compound  space group  case  theory  result
tetragonal TaRuCoAl intermetallic  P4mm  ruthenium-site nickel (NiRu), substitution level 1/8  GGA-PBEsol  D(E) averaged from about 0.4 eV below to about 0.4 eV above E_F 0.662 states/eV per atom
TaNbP2  Cm  neutral P vacancy (site 2 of 6), 36-atom cell  GGA-PBEsol  D(E) averaged from about 0.4 eV below to about 0.4 eV above E_F 0.310 states/eV per atom
trigonal Zr₂S₃Se  P3m1  -  r²SCAN  D(E) averaged from about 0.4 eV below to about 0.4 eV above E_F 0.160 states/eV per atom
orthorhombic Cu₂Al₃ intermetallic  Immm  -  PBE+D4  D(E) averaged from about 0.4 eV below to about 0.4 eV above E_F 0.351 states/eV per atom
trigonal Ga₂AlN₂As  P3m1  neutral arsenic vacancy (VAs), calculated in a cell of 24 atoms  r²SCAN  D(E) averaged from about 0.4 eV below to about 0.4 eV above E_F 0.198 states/eV per atom
orthorhombic tantalum titanium silicide (TaTi₃Si₄)  Pmmm  silicon-site tin (SnSi) (site 2 of 2), Sn doping level: 12.5%  LAK  D(E) averaged from about 0.4 eV below to about 0.4 eV above E_F 0.518 states/eV per atom
Mo4W2C3Si3  P321  -  GGA-PBE  D(E) averaged from about 0.4 eV below to about 0.4 eV above E_F 0.448 states/eV per atom
orthorhombic zirconium molybdenum titanium sulfide (ZrMoTi₆S₁₆)  Immm  -  r²SCAN  D(E) averaged from about 0.4 eV below to about 0.4 eV above E_F 0.322 states/eV per atom; mixing enthalpy with respect to Cmmm ZrTi₃S₈ and Cmmm MoTi₃S₈ 6.057 meV per atom